[DFT (PBEsol)] MgIn2GeN4 (#121), antimony replacing magnesium, 1 in 4: substitution energy = 4.53 eV
[DFT (PBEsol)] nickel antimonide Ni3Sb (#223), bismuth replacing antimony, 1 in 8: substitution energy = 1.14 eV
[MACE-MPA-0 (machine-learned potential)] Li2CoSnS4 (Pc), Fe substituting for Co, 1 in 4: substitution energy = -0.39 eV
[HSE06 hybrid DFT] Al8As3Sb5 (Pm), P substituting for Sb (site 2 of 4), 1 in 20: substitution energy = -0.62 eV
[HSE06 hybrid DFT] intermetallic LaAg4Zn (#216), lithium replacing silver, 1 in 16: substitution energy = -0.32 eV
[r2SCAN meta-GGA] ZrTiPd2Cu2In2 (P-4m2), Ge substituting for In (14-fold site), 1 in 8: substitution energy = 0.28 eV
[PET-OMat-S (machine-learned potential)] niobium tungsten molybdenum sulfide NbW2MoS8 (#25), tantalum replacing tungsten (site 2 of 2), 1 in 4 (remark: doubtful: it includes the strain energy of another functional's geometry): substitution energy = -0.89 eV
[optB88-vdW] AuTeH (P-1), I substituting for Te, 1 in 12: substitution energy = 0.15 eV
[vdW-DF-cx] 1T-titanium(IV) telluride, selenium replacing tellurium, 1 in 18 (remark: doubtful: it includes the strain energy of another functional's geometry): substitution energy = -0.66 eV
[HSE06 hybrid DFT] LaPtGe3 (I4mm), Hf substituting for La, 1 in 5: substitution energy = 3.56 eV
[DFT (PBEsol)] palladium selenide Pd5Se4 (#14), iodine replacing selenium (site 1 of 2), 1 in 16: substitution energy = 0.45 eV
[HSE06 hybrid DFT] RbFeS2 (Immm), Ni substituting for Fe, 1 in 8 (remark: doubtful: it includes the strain energy of another functional's geometry): substitution energy = 1.24 eV
[optB88-vdW] sodium rhenium fluoride NaReF6 (#225), tungsten replacing rhenium, 1 in 4 (remark: doubtful: it includes the strain energy of another functional's geometry): substitution energy = -2.86 eV
[PET-MAD-S 1.6 (machine-learned potential)] ZnGeSn2O6 (#146), aluminum replacing germanium, 1 in 4: substitution energy = -5.61 eV
[r2SCAN meta-GGA] rock-salt strontium monoxide (#225), silver replacing strontium, 1 in 16: substitution energy = 6.23 eV
[mBEEF] Pt2Si (diplatinum silicide) (#157), gold replacing platinum (11-fold site), 1 in 18 (remark: doubtful: it includes the strain energy of another functional's geometry): substitution energy = 0.61 eV
[r2SCAN meta-GGA] intermetallic HfIrPtNi (#47), iron replacing platinum, 1 in 8: substitution energy = 1.43 eV
[DFT-LDA] ordered PbS0.25Se0.75 (#44), gallium replacing lead (site 2 of 3), 1 in 16: substitution energy = 0.71 eV
[r2SCAN+SOC] Zr5RuSb3 (P63/mcm), Si substituting for Sb, 1 in 12 (remark: doubtful: it includes the strain energy of another functional's geometry): substitution energy = -0.04 eV
[r2SCAN meta-GGA] L11 PtCu (R-3m), In substituting for Pt, 1 in 16: substitution energy = 0.04 eV
[DFT (PBEsol)] yttrium palladium telluride Y2Pd9Te (#123), zirconium replacing yttrium, 1 in 4: substitution energy = -0.05 eV
[DFT-LDA] In7As4Sb3 (#146), silicon replacing arsenic (site 2 of 2), 1 in 8 (remark: doubtful: it includes the strain energy of another functional's geometry): substitution energy = 1.35 eV
[DFT (PBEsol)] RuPtNi3Al5 (P4mm), Zn substituting for Al (site 2 of 5), 1 in 20: substitution energy = 0.78 eV
[DFT (PBEsol)] HgZn3Se2Te2 (P3m1), Bi substituting for Se (next to 4 Zn), 1 in 8: substitution energy = 2.19 eV
[TM] intermetallic Nb3Ir (#223), tantalum replacing iridium, 1 in 8 (remark: doubtful: it includes the strain energy of another functional's geometry): substitution energy = 1.65 eV
[r2SCAN meta-GGA] ordered Cd0.8Zn0.2Se0.2Te0.8 (#119), aluminum replacing cadmium (next to 4 Te), 1 in 20 (remark: doubtful): substitution energy = 0.95 eV
[r2SCAN meta-GGA] YAlO3 (yttrium monoaluminate) (#62), carbon replacing oxygen (5-fold site), 1 in 24: substitution energy = 9.34 eV
[MACE-MPA-0 (machine-learned potential)] CaF2-type platinum dialuminide, gold replacing aluminum, 1 in 16: substitution energy = 1.44 eV
[BEEF-vdW] calcium vanadium oxide CaV2O5 (#59), aluminum replacing vanadium, 1 in 8 (remark: doubtful: it includes the strain energy of another functional's geometry): substitution energy = -0.91 eV
[HSE06 hybrid DFT] magnesium ruthenium gallium boride Mg3Ru3Ga2B (#157), lead replacing magnesium, 1 in 9: substitution energy = 1.38 eV
[HSE06 hybrid DFT] ordered In0.6Ga0.4P0.8As0.2 (#119), cadmium replacing indium (next to 2 As and 2 P), 1 in 9 (remark: doubtful: it includes the strain energy of another functional's geometry): substitution energy = 1.21 eV
[OFR2] intermetallic TiTa2Fe3 (#123), ruthenium replacing iron (14-fold site), 1 in 12 (remark: doubtful: it includes the strain energy of another functional's geometry): substitution energy = -0.57 eV